We ran HISS on LuPdAl (space group Pnma) (-3% uniaxial strain along [001]) and found that its D(E) averaged from about 0.4 eV below to about 0.4 eV above EF is 0.320 states/eV per atom, its E_strained − E_unstrained is 4.479 meV atom⁻¹ and its applied uniaxial stress (σ > 0 for tension) is -2.608 GPa. We ran r2SCAN+rVV10 on trigonal Ta₂WVTe₈ (space group P3m1) (remark: doubtful) and found that its D(E) averaged from about 0.4 eV below to about 0.4 eV above EF is 0.457 states/eV per atom and its spin polarization near the Fermi level is 8.97 %.